DFT results

Calculations on an N-vacancy–2F complex near the interface of a Si₃N₄ overlayer on the polar GaN faces (1.2 Å into amorphous Si₃N₄ from interface 1 (Ga face, (0001), of GaN)) with DFT-r2SCAN (remark: one site in one model; not checked against measurements) yield a binding energy (positive if bound) relative to 2 separate atoms of interstitial F 4.7 Å into the amorphous Si3N4 (Fermi level at the VBM of GaN) of 5.90 eV, a binding energy (positive if bound) relative to 2 separate atoms of interstitial F 4.7 Å into the amorphous Si3N4 (Fermi level at mid-gap of GaN) of 4.03 eV and a binding energy (positive if bound) relative to 2 separate atoms of interstitial F 4.7 Å into the amorphous Si3N4 (Fermi level at the CBM of GaN) of 1.37 eV.